DFT results

formula & space group & system & functional & remark & result \\
\hline
monoclinic Pb3(BO3)2 & #12 & (001) surface plane & r²SCAN+rVV10 & - & ionization energy 5.40 eV \\
trigonal CdI & #164 & - & rev-vdW-DF2 & - & net moment 0.00 μB/atom \\
hexagonal ErCu4Be & #187 & (30-31) surface plane & r2SCAN & - & surface energy 1.67 J/m2 \\
Zr4CoCu & I422 & (332) surface & r2SCAN & - & work function 3.84 eV \\
orthorhombic Y6Ir5 & #71 & neutral Y vacancy & r2SCAN & - & change of the net moment by a vacancy 0.00 μB \\
orthorhombic HfCoAl2 & #63 & - & LDA & - & density 8.24 g/cm³; energy above competing phases 10 meV/atom; states at Fermi level 0.50 per eV per atom \\
cubic Ge6SiO8 & #216 & - & r2SCAN & - & energy of formation -1.53 eV/atom \\
CsCu2NbTe4 & Pna21 & - & r²SCAN+rVV10 & - & flatness of the equilibrium shape 2.09; share of the equilibrium shape on its main form of face 43 %; mean surface energy of the equilibrium shape 0.344 J/m²; formation energy of a 5 nm particle -0.486 eV per atom \\
PtGa15Ge4Sb8Te4 & Cm & (311) surface & r²SCAN+rVV10 & - & surface energy 0.70 J/m2 \\
CoBe3 & Fm-3m & - & r2SCAN & the magnetic order is undecided & net moment 0.00 μB/atom \\
tetragonal MnFeSn4 & #97 & - & r2SCAN & - & elongation of the equilibrium shape 1; flatness of the equilibrium shape 1.09; share of the equilibrium shape on its main form of face 42 %; mean surface energy of the equilibrium shape 0.734 J/m²; formation energy of a 5 nm particle 0.189 eV per atom; sphericity of the equilibrium shape 0.93 \\
Sr3In2(AsO4)4 & P21/c & - & HSE06 & - & computed band gap 4.95 eV \\
Ga24TiSi5O48 & P2/m & - & the Bethe-Salpeter equation (on r²SCAN's bands) & - & binding energy of the lowest singlet exciton by the Bethe-Salpeter equation 1.522 eV; height of the lowest singlet exciton above the lowest triplet 67.1 meV \\
Hf3SiC & Cmcm & - & r2SCAN & - & shear modulus 106 GPa; Young's modulus 265 GPa \\
orthorhombic Pd2Cu5Al & #55 & - & r2SCAN & - & mean energy of a set of vacancies 1.17 eV \\
TiAu4 & I4/m & interstitial H & r2SCAN & in a cell of 20 atoms & binding energy of one added H atom -0.94 eV; volume that one added H atom takes up 3.8 Å³ \\
orthorhombic Rb2SrBr4 & #64 & - & r2SCAN & - & energy of formation -2.15 eV/atom \\
orthorhombic Cu3GeO4 & #63 & - & r²SCAN+rVV10 & - & shear modulus 21 GPa; Young's modulus 57 GPa \\
tetragonal LaMo2Si2C & #123 & (001) surface plane, slab: large & RPBE & - & adsorption energy of C by RPBE 2.14 eV; adsorption energy of O by RPBE -1.80 eV; adsorption energy of C less that of O by RPBE 3.94 eV \\
trigonal HoAgTeS & #156 & - & HSE06 & 4f levels left out & computed least direct gap 2.72 eV \\
cubic Mo6GaGe & #200 & (321) surface plane & r2SCAN & - & surface energy 2.85 J/m2 \\
monoclinic CdAl4P4Se & #8 & - & HSE06 & - & computed least direct gap 3.02 eV \\
monoclinic Na3Zn2SbO6 & #12 & - & r2SCAN & - & energy of formation -1.78 eV/atom \\
monoclinic La5Ga & #12 & - & r2SCAN & - & shear modulus 15 GPa; Young's modulus 38 GPa \\
Mg3Pd3Zn2 & R3m & - & r²SCAN+rVV10 & - & volume 15.2 Å³/atom \\
RbMgAuS2 & Cmme & neutral S vacancy & r2SCAN & - & change of the net moment by a vacancy 0.00 μB \\
triclinic Cu23MnO24 & #2 & - & r²SCAN+U & - & bulk modulus 131 GPa \\
Cu2MnTe2 & P2/c & - & r²SCAN+rVV10 & - & energy of formation -0.23 eV/atom \\
orthorhombic Mn13Fe3 & #38 & face: (0 1 0) & r2SCAN & - & surface energy of the lowest termination of (010) 1.60 J/m²; work function of the lowest termination of (010) 4.47 eV \\
rhombohedral Sb3Se4 & #166 & - & r²SCAN+D4 & - & density 5.93 g/cm³; energy above competing phases 107 meV/atom; states at Fermi level 0.43 per eV per atom \\
monoclinic Cu2B2Te3Se & #5 & - & r2SCAN & - & volume 20.4 Å³/atom \\
orthorhombic YbCu & #62 & - & r²SCAN+rVV10 & - & energy of formation -0.22 eV/atom \\